First-principles data

When Zr on Si's site next to interstitial K in alpha-quartz SiO2 (P3221) (charge 0, spin 1/2, about C1 symmetry, nucleus: K with 8 O at 2.43 to 3.04 Å, part of the defect, 3.22 Å from the atom with the most spin) is calculated with HSE06 hybrid DFT (remark: this charge is never the stable one; the isotropic part lacks core polarization), the ³⁹K isotropic hyperfine parameter a is 4.53 MHz and the anisotropic ³⁹K hyperfine constant b (A∥ = a + 2b) is 0.26 MHz.